Computed values

[RPBE ΔSCF on r2SCAN+rVV10 geometries] bare Co(0001), surface Co atom (bonded to 9 Co, and to Cl of the adsorbate; 0.1 Å above the adsorbate-free surface's top heavy atom; one of 3 alike) beside reacted SiMe3Cl (split into C2H6Si (on Co), CH3 (on Co) and Cl (on Co)), coverage 1.19 per nm² (remark: its lab check passed, but had no case like this; its calibration, in a metal, may not carry over; other products may be lower; about the mean of a spin-split line): Fermi-referenced Co 2p3/2 XPS binding energy calibrated to a single measured peak = 778.11 eV